Calculated properties

| Compound | Symmetry | Theory | Result |
|---|---|---|---|
| triclinic RbHg2FeF8 | P-1, triclinic | r2SCAN+U | shortest Fe–F distance 1.90 angstrom; shortest Hg–F distance 2.09 angstrom; shortest Rb–F distance 2.73 angstrom |
| monoclinic Rb2Mg3Br8 | C2/m, monoclinic | r2SCAN+rVV10 | b-axis hole mass mh,b 1.9 m₀; hole effective mass at 2° from the c axis 5.9 m₀; mh* (2° from a*) 16 m₀ |
| Ag5PTe2S4 | Amm2 | r2SCAN meta-GGA | centroid of the occupied Te 5p PDOS (EF = 0) -2.74 eV; number of 3p electrons per sulfur atom in filled states 4.7; centroid of the occupied S 3p PDOS (EF = 0) -3.93 eV |
| orthorhombic ordered TiTa0.5Nb0.5 | Cmcm, orthorhombic | r2SCAN meta-GGA | unscreened intraband plasma energy 5.83 eV; unscreened plasma energy (minimum over polarisation directions) 5.43 eV; ħω of the lowest plasmon 9.76 eV; plasmonic FOM (−Re ε/Im ε) at 633 nm 0.26; solar absorptance of an opaque sample 36 %; luminous transmittance of a 10 nm thick film 30 % |
| trigonal LaGdCu2O4 | P-3m1, trigonal | r2SCAN meta-GGA | formation energy from the elements -2.48 eV atom⁻¹ |
| hexagonal ordered Ba1.5Sr1.5BiN | P63/mmc, hexagonal | r2SCAN+rVV10 | in-plane (ab) hole effective mass 0.52 m₀; c-axis hole effective mass 0.20 m₀ |
| monoclinic PbTcO4 | P21/c, monoclinic | r2SCAN meta-GGA | electric field gradient Vzz at Pb -6.02 ×10²¹ V/m²; ηQ(Pb) 0.95; electric field gradient Vzz at Tc 5.98 ×10²¹ V/m²; ηQ(Tc) 0.25; magnitude of CQ(Tc) 18.7 MHz; position of the highest-frequency peak in the technetium NQR spectrum 3.09 MHz |
| K2Tl3OsO6 | C2/m | HSE06 hybrid DFT | calculated Eg 0.19 eV |
| La2NiAs2 | P63/mmc | r2SCAN meta-GGA | ρλ figure of merit along the worst transport axis 124 ×10⁻¹⁶ Ω m² |
| C22H30Cl4N8Pd | P-1 | r2SCAN with spin–orbit coupling | valence-band spin splitting 0.00 meV; coefficient α of the SOC-induced valence-band spin splitting 0.00 eV Å; energy separation of the spin-split conduction bands 0.00 meV; spin-splitting strength α in the conduction band 0.00 eV Å |
| monoclinic La2Ni3Zn2 | C2/m, monoclinic | r2SCAN meta-GGA | ε2 at 0.5 eV excluding the intraband (Drude) term 75; ε2 at 0.75 eV excluding the intraband (Drude) term 54; ε2 at 1 eV excluding the intraband (Drude) term 37; ε2 at 1.25 eV excluding the intraband (Drude) term 30; ε2 at 1.5 eV excluding the intraband (Drude) term 26; ε2 at 2 eV excluding the intraband (Drude) term 21 |
| monoclinic Sr8In2Ga | C2/m, monoclinic | r2SCAN meta-GGA | cell volume per atom 40.3 Å^3/atom |
| monoclinic MnCrTe4 | P2/m, monoclinic | r2SCAN+rVV10 | calculated Eg 0.00 eV |
| NiSn | Pbam | r2SCAN meta-GGA | elastic stiffness constant C11 238 GPa; elastic stiffness constant C12 85.5 GPa; elastic stiffness constant C13 82.3 GPa; elastic stiffness constant C22 183 GPa; elastic stiffness constant C23 99.3 GPa; elastic stiffness constant C33 219 GPa |
| monoclinic Ba2La3Se6 | C2/m, monoclinic | r2SCAN+rVV10 | centroid of the occupied Se 4p PDOS (EF = 0) -3.73 eV |
| hexagonal MnCoGe | P-62m, hexagonal | r2SCAN meta-GGA | compression modulus 144 GPa |